When Na3TaF8 [C2/c] is calculated with r2SCAN, the average partial charge on sodium by Bader partitioning is 0.91 e, the average partial charge on tantalum by Bader partitioning is 3.30 e and the average partial charge on fluorine by Bader partitioning is -0.76 e.
When AgSn2Se3S [R-3m] is calculated with r2SCAN+rVV10, the average partial charge on silver by Bader partitioning is 0.39 e, the average partial charge on tin by Bader partitioning is 1.30 e, the average partial charge on selenium by Bader partitioning is -0.71 e and the average partial charge on sulfur by Bader partitioning is -0.87 e.
When CaMgPt4 [F-43m] is calculated with r2SCAN, the average partial charge on calcium by Bader partitioning is 1.42 e, the average partial charge on magnesium by Bader partitioning is 1.62 e and the average partial charge on platinum by Bader partitioning is -0.76 e.
We ran r2SCAN on BaSb(PO4)2 [P-3] and found that its average partial charge on barium by Bader partitioning is 1.71 e, its average partial charge on antimony by Bader partitioning is 2.62 e, its average partial charge on phosphorus by Bader partitioning is 3.86 e and its average partial charge on oxygen by Bader partitioning is -1.51 e.
When Ag2ZnCl5 [C2/c] is calculated with r2SCAN+rVV10, the average partial charge on silver by Bader partitioning is 0.75 e, the average partial charge on zinc by Bader partitioning is 1.19 e and the average partial charge on chlorine by Bader partitioning is -0.54 e.
We ran r2SCAN+rVV10 on (NH4)2CO3·H2O [Pnma] and found that its average partial charge on carbon by Bader partitioning is 2.34 e, its average partial charge on hydrogen by Bader partitioning is 0.53 e, its average partial charge on oxygen by Bader partitioning is -1.29 e and its average partial charge on nitrogen by Bader partitioning is -1.25 e.
We ran r2SCAN on Sr2Ir4AlGe3 [P-4m2] and found that its average partial charge on strontium by Bader partitioning is 1.40 e, its average partial charge on iridium by Bader partitioning is -1.39 e, its average partial charge on aluminum by Bader partitioning is 1.92 e and its average partial charge on germanium by Bader partitioning is 0.27 e.
When Fe9Al15O32 [C2] is calculated with r2SCAN+U, the average partial charge on iron by Bader partitioning is 1.48 e, the average partial charge on aluminum by Bader partitioning is 2.58 e and the average partial charge on oxygen by Bader partitioning is -1.63 e.
When Ni2MnGa [I4/mmm] is calculated with r2SCAN, the average partial charge on nickel by Bader partitioning is -0.42 e, the average partial charge on manganese by Bader partitioning is 0.64 e and the average partial charge on gallium by Bader partitioning is 0.19 e.
When VNi14Sn [P4/mmm] is calculated with r2SCAN, the average partial charge on vanadium by Bader partitioning is 1.13 e, the average partial charge on nickel by Bader partitioning is -0.12 e and the average partial charge on tin by Bader partitioning is 0.61 e.
We ran r2SCAN on ScMgZn2 [Cmcm] and found that its average partial charge on scandium by Bader partitioning is 1.42 e, its average partial charge on magnesium by Bader partitioning is 1.50 e and its average partial charge on zinc by Bader partitioning is -1.46 e.
We ran r2SCAN+rVV10 on ScInO2Cl2 [Pmm2] and found that its average partial charge on scandium by Bader partitioning is 2.09 e, its average partial charge on indium by Bader partitioning is 1.90 e, its average partial charge on oxygen by Bader partitioning is -1.35 e and its average partial charge on chlorine by Bader partitioning is -0.65 e.
When C6H11NO3 [P21] is calculated with r2SCAN+rVV10, the average partial charge on carbon by Bader partitioning is 0.52 e, the average partial charge on hydrogen by Bader partitioning is 0.16 e, the average partial charge on oxygen by Bader partitioning is -1.25 e and the average partial charge on nitrogen by Bader partitioning is -1.10 e.
When Li3Ag3ZnF8 [R-3m] is calculated with r2SCAN, the average partial charge on lithium by Bader partitioning is 0.92 e, the average partial charge on silver by Bader partitioning is 0.74 e, the average partial charge on zinc by Bader partitioning is 1.48 e and the average partial charge on fluorine by Bader partitioning is -0.81 e.
We ran r2SCAN on GdCrS3 [Pnma] and found that its average partial charge on gadolinium by Bader partitioning is 1.94 e, its average partial charge on chromium by Bader partitioning is 1.39 e and its average partial charge on sulfur by Bader partitioning is -1.11 e.
When Ge64O [P-43m] is calculated with r2SCAN, the average partial charge on germanium by Bader partitioning is 0.02 e and the average partial charge on oxygen by Bader partitioning is -1.23 e.
When MgZnSn2As4 [I-4] is calculated with r2SCAN+rVV10, the average partial charge on magnesium by Bader partitioning is 1.59 e, the average partial charge on zinc by Bader partitioning is 0.59 e, the average partial charge on tin by Bader partitioning is 0.83 e and the average partial charge on arsenic by Bader partitioning is -0.96 e.
When FePd9Ga2 [P4/mmm] is calculated with r2SCAN, the average partial charge on iron by Bader partitioning is 0.86 e, the average partial charge on palladium by Bader partitioning is -0.25 e and the average partial charge on gallium by Bader partitioning is 0.68 e.
When MgGa2Al [Pnma] is calculated with r2SCAN, the average partial charge on magnesium by Bader partitioning is 1.55 e, the average partial charge on gallium by Bader partitioning is -1.07 e and the average partial charge on aluminum by Bader partitioning is 0.59 e.
We ran r2SCAN on LaAg7Ga5 [Imm2] and found that its average partial charge on lanthanum by Bader partitioning is 1.50 e, its average partial charge on silver by Bader partitioning is -0.24 e and its average partial charge on gallium by Bader partitioning is 0.04 e.
We ran r2SCAN on Y6Si2Bi [Immm] and found that its average partial charge on yttrium by Bader partitioning is 1.03 e, its average partial charge on silicon by Bader partitioning is -2.04 e and its average partial charge on bismuth by Bader partitioning is -2.12 e.
We ran r2SCAN on Zr3Al5 [Cmcm] and found that its average partial charge on zirconium by Bader partitioning is 1.05 e and its average partial charge on aluminum by Bader partitioning is -0.63 e.
When CaSc2S4 [Pnma] is calculated with r2SCAN, the average partial charge on calcium by Bader partitioning is 1.55 e, the average partial charge on scandium by Bader partitioning is 1.89 e and the average partial charge on sulfur by Bader partitioning is -1.33 e.
We ran r2SCAN on FeNi3Al4 [P4/mmm] and found that its average partial charge on iron by Bader partitioning is -1.34 e, its average partial charge on nickel by Bader partitioning is -1.91 e and its average partial charge on aluminum by Bader partitioning is 1.76 e.